Computed values

r²SCAN on r²SCAN+rVV10 geometries gives a surface Hf atom (bonded to 6 O and H; 3.3 Å below the adsorbate-free surface's top heavy atom) beside intact adsorbed SiHMe3 on am-HfO2 with a surface OH concentration of 6.7 per nm² (0.84 nm⁻² coverage) (remark: one small patch, and a learned potential made the glass) an initial-state Bader charge of Hf (no core hole) of 2.60 e and a q_Bader(Hf) with the core hole (hole charge included) of 2.73 e.